According to DFT (PBE), Au2Ag5PdIn2 (space group Pm) (remark: doubtful: it includes the strain energy of another functional's geometry) has an excess enthalpy over a mechanical mixture of R3m AuAg3In and R3m AuPd3In of -19.29 meV atom⁻¹.